First-principles data

r2SCAN+U run on MnP2O6 [C2/c] finished: ΔH_f = -2.4 eV per atom
r2SCANh run on monoclinic MoZrO₅ [#15] finished: ΔH_f = -2.7 eV per atom
r2SCAN+rVV10 run on Ge3As2P [C2/m] finished: ΔH_f = 0.0 eV per atom
HSE run on cubic SnS₂ (tin disulfide) [#227] finished: ΔH_f = -0.4 eV per atom [measured: SnS2 (P-3m1): formation enthalpy = -40 kcal/mol, or -0.578 eV/atom (298 K)]
r2SCANh run on monoclinic Ca₃Al₂O₆ (tricalcium aluminate) [#4] finished: ΔH_f = -3.2 eV per atom [measured: Ca3Al2O6 (cubic, Pa-3): formation enthalpy = -3589.5 kJ/mol (298 K)]
PBE0 run on tetragonal BeMgTe₂ [#122] finished: ΔH_f = -0.7 eV per atom
r2SCAN0 run on tetragonal hafnium tetrafluoride finished: ΔH_f = -4.2 eV per atom [measured: HfF4 (monoclinic, C2/c): formation enthalpy = -461.4 kcal/mol (298 K)]
HSE06+D3 run on rhombohedral Sb₂TeS₂ [#166] finished: ΔH_f = -0.1 eV per atom
r²SCAN run on Ba2OTe [P4/nmm] finished: ΔH_f = -2.3 eV per atom
r²SCAN run on orthorhombic MoTaTe₄ [#31] finished: ΔH_f = -0.4 eV per atom
r2SCAN+rVV10 run on monoclinic Ge₂Te₃ [#12] finished: ΔH_f = 0.0 eV per atom
r²SCAN run on hexagonal InPt₂Y [#194] finished: ΔH_f = -1.1 eV per atom
r²SCAN run on Mg4Sb2O9 [P-3c1] finished: ΔH_f = -2.4 eV per atom
HSEsol run on monoclinic TlTeI₃ [#14] finished: ΔH_f = -0.3 eV per atom
r2SCAN+rVV10 run on cubic Y₄SbTe₃ [#221] finished: ΔH_f = -1.5 eV per atom
r²SCAN run on monoclinic GaZnAgTe₃ [#8] finished: ΔH_f = -0.4 eV per atom
vdW-DF3-opt2 run on rhombohedral InGeTe [#166] finished: ΔH_f = -0.2 eV per atom
r²SCAN run on fergusonite LuNbO4 [C2/c] finished: ΔH_f = -3.4 eV per atom
r²SCAN run on ternesite (calcium sulfosilicate) finished: ΔH_f = -3.0 eV per atom
r²SCAN run on Cu6Zn2Ge [Cmcm] finished: ΔH_f = 0.0 eV per atom
GGA-PBEsol run on Ag3Au2Sn [Fddd] finished: ΔH_f = -0.1 eV per atom
r2SCANh run on orthorhombic Mg₂GeSiN₄ [#31] finished: ΔH_f = -1.0 eV per atom
r²SCAN run on rhombohedral GaZnAsS [#160] finished: ΔH_f = -0.7 eV per atom
r²SCAN run on SbO2(OH) [P21/c] finished: ΔH_f = -1.3 eV per atom